At the harmonic transition-state theory on rev-vdW-DF2 level, the reaction Ru(dmpd)* → Ru* + dmpd* on Ru(0001) (dmpd: 2,4-dimethylpentadienyl) (remark: this method missed its lab check on barriers; the barrier may be too low, as DFT didn't follow the whole path) shows a log10 k_fwd (s⁻¹) at 200 °C of 4.7, a log10 k_fwd (s⁻¹) at 300 °C of 6.0, a log10 k_fwd (s⁻¹) at 400 °C of 6.8 and a lg(k_rev/s⁻¹) at 300 °C, site-normalised, unit coverages of 2.7. At the harmonic transition-state theory on r²SCAN+rVV10//rev-vdW-DF2 level, cyclo[CCHCHCHCH](ads) → CHCHCHCHC(ads) on Mo(321) (remark: the same calculation in rev-vdW-DF2 missed its lab check on barriers; the barrier may be far too high, as the path may not begin at the reactant's lowest pose) shows a log10 k_fwd (s⁻¹) at 200 °C of 2.9, a log10 k_fwd (s⁻¹) at 300 °C of 4.7, a log10 k_fwd (s⁻¹) at 400 °C of 6.0 and a log10 kb(300 °C) in s⁻¹, backward reaction of -1.5. At the harmonic transition-state theory on optB88-vdW//rev-vdW-DF2 level, the reaction Ni(CO)4* → Ni(CO)3* + CO* on Al/Ni-terminated NiAl(110) precovered with 4.3 CO per nm² (periodic surface cell of 0.94 square nanometres) (remark: the same calculation in rev-vdW-DF2 missed its lab check on clean surfaces' barriers; an adsorbed state may be short-lived; it may split as it lands; may be too fast, as any rise to the separated fragments isn't counted) shows a log10 k_fwd (s⁻¹) at 200 °C of 11.5, a log10 k_fwd (s⁻¹) at 300 °C of 11.7 and a log10 k_fwd (s⁻¹) at 400 °C of 11.9. According to harmonic transition-state theory on optB88-vdW//rev-vdW-DF2, the reaction Al(acac)I2* → AlI2* + acac* on Al-terminated θ-CuAl2(001) (acac: acetylacetonate) (remark: the same calculation in rev-vdW-DF2 missed its lab check on barriers; an adsorbate has partly split; DFT didn't follow the whole path) has a log10 k_fwd (s⁻¹) at 200 °C of 2.4, a log10 k_fwd (s⁻¹) at 300 °C of 4.3 and a log10 k_fwd (s⁻¹) at 400 °C of 5.7. According to harmonic transition-state theory on rev-vdW-DF2, the SiCl3F* → SiCl2F* + Cl* step on the Si-terminated RhSi(011) slab (MnP prototype, axes b < a < c) (remark: this method missed its lab check on barriers; further bonds break past the saddle) has a log10 k_fwd (s⁻¹) at 200 °C of 3.7, a log10 k_fwd (s⁻¹) at 300 °C of 5.2, a log10 k_fwd (s⁻¹) at 400 °C of 6.3, a lg(k_rev/s⁻¹) at 300 °C, site-normalised, unit coverages of -6.1 and a log10 of the reactive uptake coefficient per gas-surface collision at T = 300 °C of -7.6. According to harmonic transition-state theory on rev-vdW-DF2, the reaction CoCp(CO)* → Co(CO)* + (Cp)* on Co/Si-terminated CoSi(100) (remark: this method missed its lab check on barriers) has a log10 k_fwd (s⁻¹) at 200 °C of 0.5, a log10 k_fwd (s⁻¹) at 300 °C of 2.8, a log10 k_fwd (s⁻¹) at 400 °C of 4.5 and a lg(k_rev/s⁻¹) at 300 °C, site-normalised, unit coverages of 9.9. According to harmonic transition-state theory on r²SCAN+rVV10//rev-vdW-DF2, the reaction CCHCH2CCCHCHC* → CHCCCH2CHC* + CHC* on Rh(211) (remark: the same calculation in rev-vdW-DF2 missed its lab check on barriers; the slab's lower magnetic state isn't used) has a log10 k_fwd (s⁻¹) at 200 °C of -0.5, a log10 k_fwd (s⁻¹) at 300 °C of 2.0, a log10 k_fwd (s⁻¹) at 400 °C of 3.7 and a lg(k_rev/s⁻¹) at 300 °C, site-normalised, unit coverages of -2.8. According to harmonic transition-state theory on rev-vdW-DF2, cyclo[CH(SiCl3)CHCHCHCH]* → Cp(ads) + SiCl3* on the Ni/Si-terminated (111) surface of NiSi (remark: this method missed its lab check on barriers) has a log10 k_fwd (s⁻¹) at 200 °C of 0.4, a log10 k_fwd (s⁻¹) at 300 °C of 2.8, a log10 k_fwd (s⁻¹) at 400 °C of 4.4, a lg(k_rev/s⁻¹) at 300 °C, site-normalised, unit coverages of -4.4 and a log10 of the reactive uptake coefficient per gas-surface collision at T = 300 °C of -0.4.